We ran r2SCAN on r2SCAN+rVV10 geometries on a C atom (in C2H4Ga; bonded to 2 H, C and Ga; one of 2 alike) of the adsorbed product of the step O-GaEt2* → O-Ga(CH2CH2)* + C2H6 (earlier: GaEt3 binds at O-H and loses Et as C2H6) on α-cristobalite SiO2(101) slab with single (Q3) silanols at a coverage of 4.9 nm⁻² (adsorbed at a surface density of 0.61 × 10¹⁴ per cm²) (remark: the product may have lower forms) and found that its net Bader charge of the carbon atom in the ground state is -0.49 e, its net Bader charge of the core-ionized carbon atom, core-hole charge included is -1.16 e, its change in adsorbate Bader electron population from the ground state to the core-hole state (overestimates electron transfer) is 0.18 and its max–min spread in initial-state C 1s chemical shifts among like atoms is 0.14 eV.